{"formula": "gas-phase reaction SeH(NHtBu) → Se + tBuNH2", "xc": "transition-state theory on r²SCAN-D4//PBE0-D3(BJ)", "remark": "not checked against measurements; the products need a change of spin", "log10 of the high-pressure-limit rate constant in s⁻¹ at 200 °C": -1.5, "log10 of the high-pressure-limit rate constant in s⁻¹ at 300 °C": 1.1, "log10 of the high-pressure-limit rate constant in s⁻¹ at 400 °C": 2.9}
{"formula": "the gas-phase reaction SiH3(NsBu2) → SiH2 + HNsBu2", "xc": "transition-state theory on PBE0-D3(BJ)", "remark": "not checked against measurements; the saddle lies below the separated products", "log10 of the high-pressure-limit rate constant in s⁻¹ at 200 °C": -15.8, "log10 of the high-pressure-limit rate constant in s⁻¹ at 300 °C": -10.8, "log10 of the high-pressure-limit rate constant in s⁻¹ at 400 °C": -7.2}
{"formula": "gas-phase reaction Pb(NMe2)2 → PbH(NMe2) + MeN=CH2", "xc": "transition-state theory on PBE0-D3(BJ)", "remark": "not checked against measurements", "log10 of the high-pressure-limit rate constant in s⁻¹ at 200 °C": -0.6, "log10 of the high-pressure-limit rate constant in s⁻¹ at 300 °C": 1.8, "log10 of the high-pressure-limit rate constant in s⁻¹ at 400 °C": 3.6}
{"formula": "gas-phase reaction Si(nPr)(OMe)3 → SiH(nPr)(OMe)2 + HCHO", "xc": "transition-state theory on PBE0-D3(BJ)", "remark": "not checked against measurements", "log10 of the high-pressure-limit rate constant in s⁻¹ at 200 °C": -20.3, "log10 of the high-pressure-limit rate constant in s⁻¹ at 300 °C": -14.5, "log10 of the high-pressure-limit rate constant in s⁻¹ at 400 °C": -10.4}
{"formula": "the gas-phase reaction SiCl3(NHEt) → SiHCl3 + HN=CHMe", "xc": "transition-state theory on CCSD(T)//PBE0-D3(BJ)", "remark": "not checked against measurements", "log10 of the high-pressure-limit rate constant in s⁻¹ at 200 °C": -21.2, "log10 of the high-pressure-limit rate constant in s⁻¹ at 300 °C": -15.3, "log10 of the high-pressure-limit rate constant in s⁻¹ at 400 °C": -11.1}
{"formula": "gas-phase reaction Zn(vinyl)2 → ZnH(vinyl) + C2H2", "xc": "transition-state theory on ωB97M-V//PBE0-D3(BJ)", "remark": "not checked against measurements", "log10 of the high-pressure-limit rate constant in s⁻¹ at 200 °C": -13.1, "log10 of the high-pressure-limit rate constant in s⁻¹ at 300 °C": -8.5, "log10 of the high-pressure-limit rate constant in s⁻¹ at 400 °C": -5.2}
{"formula": "gas-phase reaction GeH3Et → GeH2 + C2H6", "xc": "transition-state theory on ωB97M(2)//PBE0-D3(BJ)", "remark": "not checked against measurements", "log10 of the high-pressure-limit rate constant in s⁻¹ at 200 °C": -14.4, "log10 of the high-pressure-limit rate constant in s⁻¹ at 300 °C": -9.5, "log10 of the high-pressure-limit rate constant in s⁻¹ at 400 °C": -6.0}
{"formula": "gas-phase reaction CoHI → Co + HI", "xc": "transition-state theory on ωB97M-V", "remark": "not checked against measurements; spin-orbit coupling is treated only roughly", "log10 of the high-pressure-limit rate constant in s⁻¹ at 200 °C": -10.5, "log10 of the high-pressure-limit rate constant in s⁻¹ at 300 °C": -6.3, "log10 of the high-pressure-limit rate constant in s⁻¹ at 400 °C": -3.3}
{"formula": "gas-phase reaction Si(nPr)(OMe)3 → SiH(OMe)3 + propene", "xc": "transition-state theory on r²SCAN-D4//PBE0-D3(BJ)", "remark": "not checked against measurements", "log10 of the high-pressure-limit rate constant in s⁻¹ at 200 °C": -21.5, "log10 of the high-pressure-limit rate constant in s⁻¹ at 300 °C": -15.5, "log10 of the high-pressure-limit rate constant in s⁻¹ at 400 °C": -11.2}
{"formula": "gas-phase reaction Zn(nBu)Cl → ZnHCl + C4H8", "case": "C4H8: 1-butene", "xc": "transition-state theory on PBE0-D3(BJ)", "remark": "not checked against measurements", "log10 of the high-pressure-limit rate constant in s⁻¹ at 200 °C": -9.5, "log10 of the high-pressure-limit rate constant in s⁻¹ at 300 °C": -5.6, "log10 of the high-pressure-limit rate constant in s⁻¹ at 400 °C": -2.8}
{"formula": "gas-phase reaction Si(vinyl)Cl3 → SiHCl3 + C2H2", "xc": "transition-state theory on CCSD(T)//PBE0-D3(BJ)", "remark": "not checked against measurements", "log10 of the high-pressure-limit rate constant in s⁻¹ at 200 °C": -29.6, "log10 of the high-pressure-limit rate constant in s⁻¹ at 300 °C": -22.1, "log10 of the high-pressure-limit rate constant in s⁻¹ at 400 °C": -16.8}
{"formula": "gas-phase reaction ZnH(SiH3) → Zn + SiH4", "xc": "transition-state theory on r²SCAN-D4//PBE0-D3(BJ)", "remark": "not checked against measurements", "log10 of the high-pressure-limit rate constant in s⁻¹ at 200 °C": -13.9, "log10 of the high-pressure-limit rate constant in s⁻¹ at 300 °C": -9.1, "log10 of the high-pressure-limit rate constant in s⁻¹ at 400 °C": -5.7}
{"formula": "gas-phase reaction SnH3(NEtMe) → SnH3(NHMe) + C2H4", "xc": "transition-state theory on PBE0-D3(BJ)", "remark": "not checked against measurements", "log10 of the high-pressure-limit rate constant in s⁻¹ at 200 °C": -14.6, "log10 of the high-pressure-limit rate constant in s⁻¹ at 300 °C": -9.8, "log10 of the high-pressure-limit rate constant in s⁻¹ at 400 °C": -6.3}
{"formula": "gas-phase reaction Bi(NEt2)3 → BiH(NEt2)2 + EtN=CHMe", "xc": "transition-state theory on ωB97M(2)//PBE0-D3(BJ)", "remark": "not checked against measurements", "log10 of the high-pressure-limit rate constant in s⁻¹ at 200 °C": -11.2, "log10 of the high-pressure-limit rate constant in s⁻¹ at 300 °C": -6.9, "log10 of the high-pressure-limit rate constant in s⁻¹ at 400 °C": -3.8}
{"formula": "the gas-phase reaction AlH2(vinyl) → AlH + C2H4", "xc": "transition-state theory on CCSD(T)//ωB97M-V", "remark": "not checked against measurements", "log10 of the high-pressure-limit rate constant in s⁻¹ at 200 °C": -17.8, "log10 of the high-pressure-limit rate constant in s⁻¹ at 300 °C": -12.4, "log10 of the high-pressure-limit rate constant in s⁻¹ at 400 °C": -8.6}
{"formula": "gas-phase reaction Zr(MeCp)(NMe2)3 → Zr(MeCp)H(NMe2)2 + MeN=CH2", "xc": "transition-state theory on ωB97M-V//PBE0-D3(BJ)", "remark": "not checked against measurements; the saddle lies below the separated products", "log10 of the high-pressure-limit rate constant in s⁻¹ at 200 °C": -7.6, "log10 of the high-pressure-limit rate constant in s⁻¹ at 300 °C": -4.1, "log10 of the high-pressure-limit rate constant in s⁻¹ at 400 °C": -1.6}
{"formula": "gas-phase reaction PH2(OtBu) → PH + tBuOH", "xc": "transition-state theory on CCSD(T)//PBE0-D3(BJ)", "remark": "not checked against measurements; the products need a change of spin", "log10 of the high-pressure-limit rate constant in s⁻¹ at 200 °C": -15.1, "log10 of the high-pressure-limit rate constant in s⁻¹ at 300 °C": -10.0, "log10 of the high-pressure-limit rate constant in s⁻¹ at 400 °C": -6.4}
{"formula": "the gas-phase reaction AlCl2(NEtMe) → AlHCl2 + MeN=CHMe", "xc": "transition-state theory on r²SCAN-D4//PBE0-D3(BJ)", "remark": "not checked against measurements; the saddle lies below the separated products", "log10 of the high-pressure-limit rate constant in s⁻¹ at 200 °C": -1.2, "log10 of the high-pressure-limit rate constant in s⁻¹ at 300 °C": 1.3, "log10 of the high-pressure-limit rate constant in s⁻¹ at 400 °C": 3.0}
{"formula": "gas-phase reaction SiCl3(NHtBu) → SiCl3(NH2) + Me2C=CH2", "xc": "transition-state theory on ωB97M(2)//PBE0-D3(BJ)", "remark": "not checked against measurements", "log10 of the high-pressure-limit rate constant in s⁻¹ at 200 °C": -16.9, "log10 of the high-pressure-limit rate constant in s⁻¹ at 300 °C": -11.5, "log10 of the high-pressure-limit rate constant in s⁻¹ at 400 °C": -7.7}
{"formula": "gas-phase reaction HfEt(NMe2)3 → HfH(NMe2)3 + C2H4", "xc": "transition-state theory on ωB97M-V//PBE0-D3(BJ)", "remark": "not checked against measurements", "log10 of the high-pressure-limit rate constant in s⁻¹ at 200 °C": -3.9, "log10 of the high-pressure-limit rate constant in s⁻¹ at 300 °C": -1.0, "log10 of the high-pressure-limit rate constant in s⁻¹ at 400 °C": 1.1}
{"formula": "the gas-phase reaction AlMe2(OiPr) → AlMe2(OH) + propene", "xc": "transition-state theory on r²SCAN-D4//PBE0-D3(BJ)", "remark": "not checked against measurements", "log10 of the high-pressure-limit rate constant in s⁻¹ at 200 °C": -13.5, "log10 of the high-pressure-limit rate constant in s⁻¹ at 300 °C": -8.8, "log10 of the high-pressure-limit rate constant in s⁻¹ at 400 °C": -5.4}
{"formula": "gas-phase reaction BMe2(NEt2) → BMe2(NHEt) + C2H4", "xc": "transition-state theory on CCSD(T)//PBE0-D3(BJ)", "remark": "not checked against measurements", "log10 of the high-pressure-limit rate constant in s⁻¹ at 200 °C": -25.2, "log10 of the high-pressure-limit rate constant in s⁻¹ at 300 °C": -18.4, "log10 of the high-pressure-limit rate constant in s⁻¹ at 400 °C": -13.6}
{"formula": "gas-phase reaction TaCl4(OEt) → TaCl4(OH) + C2H4", "xc": "transition-state theory on ωB97M(2)//PBE0-D3(BJ)", "remark": "not checked against measurements", "log10 of the high-pressure-limit rate constant in s⁻¹ at 200 °C": -7.7, "log10 of the high-pressure-limit rate constant in s⁻¹ at 300 °C": -3.9, "log10 of the high-pressure-limit rate constant in s⁻¹ at 400 °C": -1.2}
{"formula": "the gas-phase reaction AsH2(OiPr) → AsH3 + Me2CO", "xc": "transition-state theory on ωB97M(2)//PBE0-D3(BJ)", "remark": "not checked against measurements", "log10 of the high-pressure-limit rate constant in s⁻¹ at 200 °C": -17.4, "log10 of the high-pressure-limit rate constant in s⁻¹ at 300 °C": -12.1, "log10 of the high-pressure-limit rate constant in s⁻¹ at 400 °C": -8.3}
{"formula": "gas-phase reaction P(NHtBu)3 → P(NH2)(NHtBu)2 + Me2C=CH2", "xc": "transition-state theory on CCSD(T)//PBE0-D3(BJ)", "remark": "not checked against measurements", "log10 of the high-pressure-limit rate constant in s⁻¹ at 200 °C": -18.2, "log10 of the high-pressure-limit rate constant in s⁻¹ at 300 °C": -12.6, "log10 of the high-pressure-limit rate constant in s⁻¹ at 400 °C": -8.7}
{"formula": "gas-phase reaction Be(OMe)2 → BeH(OMe) + HCHO", "xc": "transition-state theory on ωB97M-V//PBE0-D3(BJ)", "remark": "not checked against measurements", "log10 of the high-pressure-limit rate constant in s⁻¹ at 200 °C": -12.4, "log10 of the high-pressure-limit rate constant in s⁻¹ at 300 °C": -8.0, "log10 of the high-pressure-limit rate constant in s⁻¹ at 400 °C": -4.9}
{"formula": "the gas-phase reaction PH2(iBu) → PH3 + Me2C=CH2", "xc": "transition-state theory on r²SCAN-D4//PBE0-D3(BJ)", "remark": "not checked against measurements", "log10 of the high-pressure-limit rate constant in s⁻¹ at 200 °C": -15.6, "log10 of the high-pressure-limit rate constant in s⁻¹ at 300 °C": -10.4, "log10 of the high-pressure-limit rate constant in s⁻¹ at 400 °C": -6.8}
{"formula": "gas-phase reaction Ti(C5Me5)(OMe)3 → Ti(C5Me5)H(OMe)2 + HCHO", "xc": "transition-state theory on ωB97M-V//PBE0-D3(BJ)", "remark": "not checked against measurements", "log10 of the high-pressure-limit rate constant in s⁻¹ at 200 °C": -13.2, "log10 of the high-pressure-limit rate constant in s⁻¹ at 300 °C": -8.6, "log10 of the high-pressure-limit rate constant in s⁻¹ at 400 °C": -5.4}
{"formula": "gas-phase reaction BH2(NEtMe) → BH3 + MeN=CHMe", "xc": "transition-state theory on PBE0-D3(BJ)", "remark": "not checked against measurements; the saddle lies below the separated products", "log10 of the high-pressure-limit rate constant in s⁻¹ at 200 °C": -9.6, "log10 of the high-pressure-limit rate constant in s⁻¹ at 300 °C": -5.6, "log10 of the high-pressure-limit rate constant in s⁻¹ at 400 °C": -2.7}
{"formula": "gas-phase reaction BCl2(NMe2) → BHCl2 + MeN=CH2", "xc": "transition-state theory on ωB97M-V//PBE0-D3(BJ)", "remark": "not checked against measurements", "log10 of the high-pressure-limit rate constant in s⁻¹ at 200 °C": -16.7, "log10 of the high-pressure-limit rate constant in s⁻¹ at 300 °C": -11.4, "log10 of the high-pressure-limit rate constant in s⁻¹ at 400 °C": -7.7}
{"formula": "gas-phase reaction InMe2(NHMe) → InHMe2 + HN=CH2", "xc": "transition-state theory on r²SCAN-D4//PBE0-D3(BJ)", "remark": "not checked against measurements; the saddle lies below the separated products", "log10 of the high-pressure-limit rate constant in s⁻¹ at 200 °C": -1.5, "log10 of the high-pressure-limit rate constant in s⁻¹ at 300 °C": 1.0, "log10 of the high-pressure-limit rate constant in s⁻¹ at 400 °C": 2.8}
{"formula": "gas-phase reaction Ge(OtBu)4 → Ge(OH)(OtBu)3 + Me2C=CH2", "xc": "transition-state theory on ωB97M(2)//PBE0-D3(BJ)", "remark": "not checked against measurements", "log10 of the high-pressure-limit rate constant in s⁻¹ at 200 °C": -11.2, "log10 of the high-pressure-limit rate constant in s⁻¹ at 300 °C": -6.7, "log10 of the high-pressure-limit rate constant in s⁻¹ at 400 °C": -3.6}